Calculated properties

a 5-layer stack of WS2 in AbA CaC BcB CaC AcA stacking, sites lettered from the bottom, anions in capitals by r²SCAN+rVV10 (remark: not checked against measurements) -> mean on-site electrostatic potential of layer 5 with respect to that of layer 4 (layers labeled from the bottom) -7.5 mV, number of electrons transferred per unit area from layer 4 to layer 5 above it 0.05 ×10¹² cm⁻²
5-layer WSe$_2$ with AbA BcB AbA BcB AbA stacking, registry given bottom first, anions in caps by r²SCAN+rVV10 (remark: not checked against measurements) -> mean on-site electrostatic potential of layer 5 with respect to that of layer 4 (layers labeled from the bottom) 38.8 mV, number of electrons transferred per unit area from layer 4 to layer 5 above it -1.36 ×10¹² cm⁻²